Simulation summary

cubic MoO6Sr2Zn (+0.75% biaxial strain in the (110) plane) was studied in GGA-PBEsol, where its calculated Eg (direct) equals 2.310 eV.